{"formula": "Li2La8Si6O24(O2)", "sg": "P3", "xc": "r2SCAN", "density [g cm⁻³]": 4.95, "formation energy ΔE_cp relative to the most competing phases [meV/atom]": 35, "atomisation energy per atom [eV atom⁻¹]": 6.58}